With r²SCAN+rVV10, we obtain for CuInZrTe₄ (C2/m) a density of 6.02 g cm⁻³, an energy relative to the most stable decomposition products of 22 meV/atom and an E_coh of 3.87 eV atom⁻¹.
With r²SCAN+U, we obtain for CeMnCl₆ (P4₂nm) a magnetic moment per atom of 0.62 μB/atom.
Calculations on Mo₂MnIr₉ (R-3m) with r²SCAN+rVV10 yield an E_form of -0.29 eV atom⁻¹.
Calculations on the (111) surface plane of Sr₂O(O₃) (Cmcm) with r2SCAN yield a work function of 4.59 eV.
Calculations on ZnBe₃O₄ (I-42m) with r2SCAN yield an E_form of -2.56 eV atom⁻¹.
With r²SCAN+rVV10, we obtain for BiTi₂O₆ (P-1) a V/N of 12.2 Å³/atom.
Calculations on nickel ferrite (C2/m) with r²SCAN+U yield a computed direct band gap of 1.61 eV.
With r2SCAN, we obtain for Sm₂Cr₂Co₁₅(11-20) (R-3m) a surface formation energy of 2.20 J/m^2.
Calculations on NiW2O7 (P1) with r²SCAN+U+rVV10 yield a V/N of 12.9 Å³/atom.
Calculations on KP₃I₄ (P2₁/c) with HSE06 yield a computed E_g of 2.32 eV.
With r²SCAN+rVV10, we obtain for AgBi₂GaO₅ (Pcca) a computed direct band gap of 1.85 eV.
With r²SCAN+rVV10, we obtain for ScAg₃GaBi₃ (P3m1) a density of 9.20 g cm⁻³, an energy relative to the most stable decomposition products of 71 meV/atom, an E_coh of 3.21 eV atom⁻¹ and a density of states at the Fermi level of 0.28 per eV per atom.
Calculations on Li₃InP₂ (I-42d) with r2SCAN yield a density of 3.03 g cm⁻³, an energy relative to the most stable decomposition products of -54 meV/atom and an E_coh of 3.03 eV atom⁻¹.
Calculations on InMoO₄(O₂) (Imm2) with r²SCAN+rVV10 yield a density of 4.55 g cm⁻³, an energy relative to the most stable decomposition products of 151 meV/atom and an E_coh of 4.72 eV atom⁻¹.
With r2SCAN, we obtain for Ta6Si (Cmmm) an E_form of -0.09 eV atom⁻¹.
With r2SCAN, we obtain for Ti₇Ru₆Os₃Sb₄ (R-3m) a computed direct band gap of 0.41 eV.